Computed values

Rb4IrO4 [C2/m] by r2SCAN meta-GGA -> field gradient Vzz (Ir) 54.1 ×10²¹ V/m², field gradient's asymmetry (Ir) 0.01, quadrupole coupling size (Ir) 1068 MHz, highest NQR line (Ir) 534 MHz
Pt2CoTe6 [C2/m] by r2SCAN+rVV10 -> field gradient Vzz (Pt) 7.93 ×10²¹ V/m², field gradient's asymmetry (Pt) 0.42
Pt4LaSr [F-43m] by r2SCAN meta-GGA -> field gradient Vzz (Pt) -24.5 ×10²¹ V/m², field gradient's asymmetry (Pt) 0.00
IrV [Cmmm] by r2SCAN meta-GGA -> field gradient Vzz (Ir) 7.16 ×10²¹ V/m², field gradient's asymmetry (Ir) 0.77, quadrupole coupling size (Ir) 141 MHz, highest NQR line (Ir) 77.3 MHz
ZnPtPdBa [R3m] by r2SCAN meta-GGA -> field gradient Vzz (Pt) 26.2 ×10²¹ V/m², field gradient's asymmetry (Pt) 0.00
Pt2IrTe6 [C2/m] by r2SCAN+rVV10 -> field gradient Vzz (Pt) 8.49 ×10²¹ V/m², field gradient's asymmetry (Pt) 0.12, field gradient Vzz (Ir) 11.8 ×10²¹ V/m², field gradient's asymmetry (Ir) 0.07, quadrupole coupling size (Ir) 233 MHz, highest NQR line (Ir) 117 MHz
CuPt2Y2 [Immm] by r2SCAN meta-GGA -> field gradient Vzz (Pt) 36.4 ×10²¹ V/m², field gradient's asymmetry (Pt) 0.50
C9H6AuClN3PS3 [P-1] by r2SCAN+rVV10 -> field gradient Vzz (Au) -55.7 ×10²¹ V/m², field gradient's asymmetry (Au) 0.18, quadrupole coupling size (Au) 737 MHz, highest NQR line (Au) 371 MHz
Sr7Ag2Au2 [Imm2] by r2SCAN meta-GGA -> field gradient Vzz (Au) 9.71 ×10²¹ V/m², field gradient's asymmetry (Au) 0.52, quadrupole coupling size (Au) 128 MHz, highest NQR line (Au) 67.0 MHz
Zn2AuCu2PtTi2 [P-4m2] by r2SCAN meta-GGA -> field gradient Vzz (Pt) -0.28 ×10²¹ V/m², field gradient's asymmetry (Pt) 0.00
AuAsTe [Ima2] by r2SCAN+rVV10 -> field gradient Vzz (Au) 29.8 ×10²¹ V/m², field gradient's asymmetry (Au) 0.25, quadrupole coupling size (Au) 394 MHz, highest NQR line (Au) 199 MHz
Ag2HgSnI6 [P1] by r2SCAN+rVV10 -> field gradient Vzz (Hg) 42.7 ×10²¹ V/m², field gradient's asymmetry (Hg) 0.05, quadrupole coupling size (Hg) 400 MHz, highest NQR line (Hg) 200 MHz
Pt2TaSc [Amm2] by r2SCAN meta-GGA -> field gradient Vzz (Ta) -1.96 ×10²¹ V/m², field gradient's asymmetry (Ta) 0.84
Sn2InAu9 [P-1] by r2SCAN meta-GGA -> field gradient Vzz (Sn) -3.32 ×10²¹ V/m²
Al4AuMgGe2 [R-3m] by r2SCAN meta-GGA -> field gradient Vzz (Au) -3.62 ×10²¹ V/m², field gradient's asymmetry (Au) 0.00
ZnAuZr2 [Amm2] by r2SCAN meta-GGA -> field gradient Vzz (Au) 35.0 ×10²¹ V/m², field gradient's asymmetry (Au) 0.18, quadrupole coupling size (Au) 463 MHz, highest NQR line (Au) 233 MHz
TiNb14Pt [Cmmm] by r2SCAN meta-GGA -> field gradient Vzz (Pt) 5.55 ×10²¹ V/m², field gradient's asymmetry (Pt) 0.43
IrRb2Cl4F2 [C2/m] by r2SCAN+rVV10 -> field gradient Vzz (Ir) -40.5 ×10²¹ V/m², field gradient's asymmetry (Ir) 0.15
IrVNb2 [P42/mmc] by r2SCAN meta-GGA -> field gradient Vzz (Ir) -3.65 ×10²¹ V/m², field gradient's asymmetry (Ir) 0.21, quadrupole coupling size (Ir) 71.9 MHz, highest NQR line (Ir) 36.2 MHz
CaTaIr [P4/nmm] by r2SCAN meta-GGA -> field gradient Vzz (Ir) -14.8 ×10²¹ V/m², field gradient's asymmetry (Ir) 0.00, quadrupole coupling size (Ir) 292 MHz, highest NQR line (Ir) 146 MHz
AuCu2Pt [P4/mmm] by r2SCAN meta-GGA -> field gradient Vzz (Pt) 7.65 ×10²¹ V/m², field gradient's asymmetry (Pt) 0.00
Al3OsU2 [P63/mmc] by r2SCAN meta-GGA -> field gradient Vzz (Os) 8.18 ×10²¹ V/m², field gradient's asymmetry (Os) 0.00, quadrupole coupling size (Os) 170 MHz, highest NQR line (Os) 85.0 MHz
manganese disulfate [P-1] by r2SCAN+U+rVV10 -> field gradient Vzz (Mn) -0.93 ×10²¹ V/m², field gradient's asymmetry (Mn) 0.87, quadrupole coupling size (Mn) 7.45 MHz, highest NQR line (Mn) 2.01 MHz, field gradient Vzz (S) -5.20 ×10²¹ V/m², field gradient's asymmetry (S) 0.31
AuK2I [P21/m] by r2SCAN+rVV10 -> field gradient Vzz (Au) 17.5 ×10²¹ V/m², field gradient's asymmetry (Au) 0.46, quadrupole coupling size (Au) 231 MHz, highest NQR line (Au) 120 MHz
Ga2AuBa6N [P21/c] by r2SCAN meta-GGA -> field gradient Vzz (Au) 4.63 ×10²¹ V/m², field gradient's asymmetry (Au) 0.53, quadrupole coupling size (Au) 61.3 MHz, highest NQR line (Au) 32.1 MHz
IrUGe2 [Immm] by r2SCAN meta-GGA -> field gradient Vzz (Ir) -10.9 ×10²¹ V/m², field gradient's asymmetry (Ir) 0.87, quadrupole coupling size (Ir) 216 MHz, highest NQR line (Ir) 121 MHz
AuPtNb2 [I4/mmm] by r2SCAN meta-GGA -> field gradient Vzz (Au) -13.2 ×10²¹ V/m², field gradient's asymmetry (Au) 0.00, quadrupole coupling size (Au) 175 MHz, highest NQR line (Au) 87.3 MHz
IrAsO4 [I41md] by r2SCAN meta-GGA -> field gradient Vzz (Ir) -12.4 ×10²¹ V/m², field gradient's asymmetry (Ir) 0.51, quadrupole coupling size (Ir) 244 MHz, highest NQR line (Ir) 127 MHz
PtRuScY [P4mm] by r2SCAN meta-GGA -> field gradient Vzz (Pt) -18.0 ×10²¹ V/m², field gradient's asymmetry (Pt) 0.00
Cu2HgI3Br [Cm] by r2SCAN+rVV10 -> field gradient Vzz (Hg) 7.19 ×10²¹ V/m², field gradient's asymmetry (Hg) 0.12
IrMn3Ti4 [Pmmm] by r2SCAN meta-GGA -> field gradient Vzz (Ir) 15.5 ×10²¹ V/m², field gradient's asymmetry (Ir) 0.00, quadrupole coupling size (Ir) 306 MHz, highest NQR line (Ir) 153 MHz
PtMnTi2Sb2 [R3m] by r2SCAN meta-GGA -> field gradient Vzz (Pt) -3.42 ×10²¹ V/m², field gradient's asymmetry (Pt) 0.00